{"compound": "gaseous Al(CH2Ph)Cl2⁻", "system": "doublet, anion of: (benzyl)dichloroaluminium", "method": "ωB97X-D3(BJ)", "Hirshfeld spin population on each Cl atom": 0.07}